- BiTa2O6F in Imma, #74: DFT-r2SCAN dE_g/dP 21.1 meV/GPa, theoretical V(dE_g/dV) -3.03 eV, theoretical hydrostatic deformation potential of the lowest direct gap (dE/d ln V) -2.82 eV, bulk modulus −V(∂P/∂V) 144 GPa